Simulation summary

compound  case  theory  remark  energy relative to the polar Pca21 film [meV per formula unit]
tetragonal (P42/nmc) ZrO2 with Ti on 6.25% of the cation sites  clamped to the polar phase's (111) plane at -1% biaxial strain, in its own lowest orientation, one quasi-random Zr30Ti2O64 cell  DFT (LDA)  the same calculation in r2SCAN+rVV10 missed its lab check  3.4
polar o-Hf0.5Zr0.5O2 with 6.25% of the cations replaced by Sc and 1.56% of the O sites left vacant as compensation  in-plane lattice fixed to the polar phase's (001) plane at -2% biaxial strain, most stable orientation of this phase, one Hf15Zr15Sc2O63 special quasirandom structure  DFT-r2SCAN  not checked against measurements  -24.4